Calculated properties

Formula & Space group & Case & Functional & Bulk modulus [GPa] \\
\hline
Co4WNb5 & P4/mmm, tetragonal & cell parameters taken from Nb5WMo4 & GGA-PBEsol & 130 \\
CH4N2S (thiocarbamide) & P4/nmm, tetragonal & - & rev-vdW-DF2 & 21 \\
IrSnSr2O6 & C2/m, monoclinic & - & GGA-PBEsol & 165 \\
W2MoNaSe3 & P2_1/m, monoclinic & - & SevenNet-0 (machine-learned potential) & 34 \\
LiSr2CuO4 & P4/mmm & - & N12 & 102 \\
CuAu3 & P6_3/mmc, hexagonal & - & HSE & 142 \\
CoMoTi & Imm2, orthorhombic & cell parameters taken from WMoCo & GGA-PBEsol & 195 \\
Co2MgCaSi2 & P-3m1, trigonal & - & PET-OMat-S (machine-learned potential) & 84 \\
Pd2PtCd & P4/mmm, tetragonal & - & GGA-PBEsol & 186 \\
AgPd2Sr2 & P4/mbm, tetragonal & - & PET-OMAD-S (machine-learned potential) & 54 \\
CdMg7 & P-6m2, hexagonal & - & MACE-MPA-0 (machine-learned potential) & 38 \\
SO3 (sulfur(VI) oxide) & R-3c, rhombohedral & - & PET-MAD-S 1.6 (machine-learned potential) & 208 \\
ZrTaSnSe6 & Cm & on the lattice of ZrTaSnS6 & rVV10 & 73 \\
NiV8 & I4/mmm, tetragonal & - & MACE-MPA-0 (machine-learned potential) & 193 \\
GaIn3N2As2 & Pmm2, orthorhombic & - & PET-MAD-S 1.6 (machine-learned potential) & 89 \\
Fe8Ta3Mg & R3m, rhombohedral & - & EAM (force field) & 201 \\